DFT results

Within PBE, CaO₆Ta₂ in Fm-3m is found to have an E_form of -2.89 eV atom⁻¹.
BaCu₂Se₂ in I4/mmm was studied in r2SCAN, where its E_form equals -1.01 eV atom⁻¹.
Within MACE-MPA-0 (machine-learned potential), AsCr₆Si in Pm-3 is found to have an E_form of -0.21 eV atom⁻¹.
Ag₃Br₂Cl in P-3m1 was studied in r2SCAN, where its E_form equals -0.58 eV atom⁻¹.
Within PBEsol, SnIn2SiO6 in I4/m (remark: doubtful: it includes the strain energy of another functional's geometry) is found to have an E_form of -1.59 eV atom⁻¹.
Cr₂FeSe₄ in Fd-3m was studied in PBEsol, where its E_form equals -0.36 eV atom⁻¹.
CoPt₂Si₆ in I4/mmm was studied in PBEsol, where its E_form equals -0.54 eV atom⁻¹.
Within r2SCAN, BClN₂Zr in I-4m2 is found to have an E_form of -1.36 eV atom⁻¹.
N₄Sn₃ in I-43d was studied in r2SCAN, where its E_form equals 0.23 eV atom⁻¹.
Within PBE, C₃NbTaW in Imm2 is found to have an E_form of -0.36 eV atom⁻¹.
CrNbO₄ in Imm2 was studied in PBEsol, where its E_form equals -2.29 eV atom⁻¹.
Ag₃NbS₄ in P-43m was studied in PBE, where its E_form equals -0.51 eV atom⁻¹.
CrNbSe4 in Cmmm was studied in PBE (remark: doubtful: it includes the strain energy of another functional's geometry), where its E_form equals -0.47 eV atom⁻¹.
Within PET-OMat-S (machine-learned potential), AgCl₂Na in P4/mmm is found to have an E_form of -1.27 eV atom⁻¹.
AsGa₆P₄Sb in Pm was studied in PET-MAD-S 1.6+D3(BJ) (machine-learned potential), where its E_form equals -0.42 eV atom⁻¹.
Within SevenNet-0 (machine-learned potential), CuInO₂ in P4mm is found to have an E_form of -0.79 eV atom⁻¹.